{"formula": "tetragonal WPd2Ag", "sg": "P4/mmm", "case": "-0.75% (001) biaxial strain", "xc": "PBEsol", "remark": "without LO-TO splitting", "highest phonon wavenumber at q = 0 (without LO–TO splitting) [cm^-1]": 216}
{"formula": "monoclinic Ti2Ru2C3", "sg": "C2/m", "xc": "PBEsol", "remark": "without LO-TO splitting", "highest phonon wavenumber at q = 0 (without LO–TO splitting) [cm^-1]": 727}
{"formula": "rhombohedral MgPbF6", "sg": "R-3", "case": "at the lattice parameters of CdPbF6", "xc": "DD-RSH-CAM", "computed band gap [eV]": 9.28}
{"formula": "tetragonal Ga4As2PSb", "sg": "I-4", "xc": "AM05", "average volume per atom [Å³/atom]": 23.5}
{"formula": "monoclinic K2SnHfSe4", "sg": "P2/m", "case": "sheared by +1.12% between the [100] and [010] axes", "xc": "PBEsol", "strain energy per atom [meV per atom]": 0.333, "shear stress [GPa]": 0.348}
{"formula": "monoclinic KGaSe2", "sg": "C2/c", "case": "+0.8% (001) biaxial strain", "xc": "PET-OMAD-S (machine-learned potential)", "average volume per atom [Å³/atom]": 29.4}
{"formula": "cubic HfPdCuIn", "sg": "F-43m", "xc": "r²SCAN", "B0 [GPa]": 152}
{"formula": "hexagonal HfReSi", "sg": "P-62m", "xc": "LDA", "DOS near EF (about ±0.2 eV) [states/eV per atom]": 0.262}
{"formula": "monoclinic PbHg5Se2Te4", "sg": "Cm", "case": "at 2 GPa", "xc": "HISS", "average volume per atom [Å³/atom]": 32.8}
{"formula": "Zr4N3O", "sg": "Cmmm", "xc": "AM05", "DOS near EF (about ±0.2 eV) [states/eV per atom]": 0.360}
{"formula": "Ba2AuSb", "sg": "P4/mmm", "xc": "PBEsol", "DOS near EF (about ±0.2 eV) [states/eV per atom]": 0.342, "average vF [10⁵ m/s]": 5.003, "ΔE (vs. Fm-3m phase) [meV per atom]": 85.35}
{"formula": "orthorhombic MgZnGeO4", "sg": "Cmc21", "xc": "PBEsol", "hole effective mass mh* harmonically averaged over directions [m0]": 1.525, "highest zone-center phonon frequency of the computed cell [cm^-1]": 691.0}
{"formula": "YZr3", "sg": "Pmm2", "xc": "rev-vdW-DF2", "average volume per atom [Å³/atom]": 24.7}
{"formula": "tetragonal AgO", "sg": "P42/mmc", "xc": "PET-OMAD-S (machine-learned potential)", "remark": "without LO-TO splitting", "highest phonon wavenumber at q = 0 (without LO–TO splitting) [cm^-1]": 483}
{"formula": "In3Te2S2", "sg": "C2/m", "xc": "PBEsol", "average volume per atom [Å³/atom]": 25.8}
{"formula": "orthorhombic Ta6Cd3Ag", "sg": "Amm2", "xc": "optPBE-vdW", "formation energy per atom [eV atom⁻¹]": 0.18}
{"formula": "tetragonal CoNiAl4", "sg": "P4/mmm", "xc": "RPA@r²SCAN", "ΔE_mix vs. Fm-3m CoAl2 and Fm-3m NiAl2 [meV per atom]": 0.256}
{"formula": "tetragonal MnFe2Pd3", "sg": "P4/mmm", "xc": "PBEsol+DMFT", "remark": "not the ground state", "maximum dynamically screened moment of a d shell in the paramagnetic state [μ_B]": 3.819, "instantaneous d-shell moment (maximum over sites) [μ_B]": 3.925}
{"formula": "CaTlO6Br", "sg": "P312", "case": "on the lattice of CaTlO6I", "xc": "HSE06", "computed smallest valence-to-conduction band gap at the same k-point [eV]": 2.286}
{"formula": "trigonal TaMo2S5Se", "sg": "P3m1", "xc": "rVV10", "remark": "without LO-TO splitting", "highest phonon wavenumber at q = 0 (without LO–TO splitting) [cm^-1]": 428}
{"formula": "monoclinic Ba2N2Br", "sg": "C2/c", "xc": "r²SCAN", "formation energy per atom [eV atom⁻¹]": -1.37}
{"formula": "Ti2Ga", "sg": "Cmcm", "xc": "PET-MAD-S 1.6 (machine-learned potential)", "remark": "without LO-TO splitting", "highest phonon wavenumber at q = 0 (without LO–TO splitting) [cm^-1]": 262}
{"formula": "orthorhombic Mg2ZnCd2O5", "sg": "Imm2", "xc": "r²SCAN+D3(BJ)-ATM", "electron band mass [m0]": 0.24}
{"formula": "orthorhombic Ru2AlNi", "sg": "Pmm2", "xc": "LDA", "remark": "doubtful: it includes the strain energy of another functional's geometry", "formation energy per atom [eV atom⁻¹]": -0.20}